{"compound": "Pd3AuBi2Sb6", "space_group": "R-3", "system": "(0001) surface, 7.4 Å film", "method": "OFR2", "work function [eV]": 3.9}
{"compound": "Au2Hf2In", "space_group": "P42/mnm", "method": "r2SCAN+rVV10", "volume [Å³ per atom]": 20}
{"compound": "Nb2MoRu", "space_group": "Fm-3m", "system": "neutral Ru vacancy, 32-atom cell", "method": "DFT-LDA", "density of states within about 0.4 eV of the Fermi level [states/eV per atom]": 0.534}
{"compound": "Al6As3GaP4", "space_group": "R3m", "system": "neutral antisite Al on the As sublattice (AlAs) (site 1 of 3), periodic cell with 42 atoms", "method": "r2SCAN meta-GGA", "mean outward shift of the defect site's first shell of neighbours [Å]": 0.088, "largest shift of a host atom [Å]": 0.186}
{"compound": "Co3Ir2", "space_group": "I4/mmm", "method": "DFT (PBEsol)", "transverse speed of sound in a polycrystal [km/s]": 3.227, "elastic Debye temperature [K]": 466.3}
{"compound": "Ti4NiAgAl6", "space_group": "Imm2", "system": "neutral Ni-on-Al antisite (site 4 of 6), 24-atom cell", "method": "DFT-LDA", "density of states within about 0.4 eV of the Fermi level [states/eV per atom]": 0.764}
{"compound": "ordered Sc0.5In0.25Al0.25N", "space_group": "Pmm2", "system": "C replacing N (CN) (site 1 of 8), doped with 12.5% carbon", "method": "r2SCAN meta-GGA", "lattice constant a [Å]": 3.142, "lattice constant b [Å]": 4.506, "lattice constant c [Å]": 12.66, "mean distance from the doped site to its 6 nearest neighbours [Å]": 2.245, "change in volume per atom [%]": 1.338}
{"compound": "Ag5As2CuS8", "space_group": "C2", "method": "WC", "mean electron mass [electron masses]": 0.09}
{"compound": "Ba2FeLaO6", "space_group": "Fm-3m", "method": "PBEsol+DMFT", "largest lasting moment of a d shell in the paramagnet [μB]": 2.960, "largest instantaneous moment of a d shell [μB]": 3.210}
{"compound": "RbKAuBi", "space_group": "Ama2", "method": "DD-RSH-CAM", "theoretical widest gap near the Fermi level [eV]": 1.513, "theoretical gap between filled and empty levels [eV]": 1.513}
{"compound": "GaIn8", "space_group": "I4/mmm", "method": "MACE-MPA-0 (machine-learned potential)", "remark": "doubtful: it relaxed to a cell whose proportions differ from the given one's by over 8%", "energy of formation [eV per atom]": 0.0}
{"compound": "Zr8CN2", "space_group": "C2/m", "system": "(010) surface, 7.7 Å film", "method": "r2SCAN+D3(BJ)", "surface energy [J/m²]": 2.2}
{"compound": "Pt", "space_group": "Fm-3m", "system": "substitutional Nb impurity (NbPt), doped with 12.5% niobium", "method": "r2SCAN meta-GGA", "lattice constant a [Å]": 3.958, "mean distance from the doped site to its 12 nearest neighbours [Å]": 2.798, "change in volume per atom [%]": 1.336}
{"compound": "AgIn7", "space_group": "P-6m2", "method": "HSE06 hybrid DFT", "energy of formation [eV per atom]": 0.0}
{"compound": "As2La2O2PdZn", "space_group": "P-4m2", "system": "Se replacing As (SeAs), 1-in-8 replacement", "method": "MACE-MPA-0 (machine-learned potential)", "substitution energy [eV]": -1.0}
{"compound": "PbBi3Fe3TiO12", "space_group": "P1", "method": "mBEEF", "remark": "not the ground state", "largest spin moment on one atom [μB]": 4.079}
{"compound": "PtSc6Se5(010)", "space_group": "C2/m", "system": "11.5 Å thick film", "method": "DFT (PBEsol)", "surface energy [J/m²]": 1.0}
{"compound": "AgCoCu4(110)", "space_group": "P4mm", "system": "5.5 Å thick film", "method": "WC", "density of states within about 0.2 eV of the Fermi level [states/eV per atom]": 0.659, "largest spin moment on one atom [μB]": 1.830}
{"compound": "ordered Sn0.5Si2.5N4", "space_group": "Pm", "method": "PBEsol+D3(BJ)", "mean electron mass [electron masses]": 0.64}
{"compound": "ordered GeSe0.5Te0.5", "system": "sheet, biaxial strain ε∥ = +0.75%", "method": "r2SCAN meta-GGA", "remark": "doubtful", "ionization potential [eV]": 4.3}
{"compound": "TaWMoSi6", "space_group": "I4mm", "method": "r2SCAN meta-GGA", "lattice constant a [Å]": 3.224, "lattice constant c [Å]": 23.80}
{"compound": "AlGe2Sb", "space_group": "I-42d", "method": "r2SCAN meta-GGA", "elastic Debye temperature [K]": 317.9}
{"compound": "Ag2Te3(001)", "space_group": "Immm", "system": "14.9 Å thick film", "method": "DFT (PBEsol)", "density of states within about 0.2 eV of the Fermi level [states/eV per atom]": 0.306}
{"compound": "Rh2NiAl", "space_group": "Fm-3m", "system": "Au substituting for Ni, 1 in 8", "method": "PET-OMat-S (machine-learned potential)", "substitution energy [eV]": 0.7}